Computed values

## monoclinic BiSbSi2O7 (C2)
TPSS results
remark: doubtful: the cell and its end members may not have kept one structure
alloy formation enthalpy from the C2/m parent compounds Bi2Si2O7 and Sb2Si2O7: -5.091 meV atom⁻¹